Calculated properties

With r²SCAN, we obtain for a Hf$_5$Si$_3$ contact on Si (001), with interfacial Sb an interface energy of 0.93 J/m². Calculations on an Er$_3$Si$_5$ contact on O-terminated diamond (111) with r²SCAN yield an interface energy of -5.78 J/m².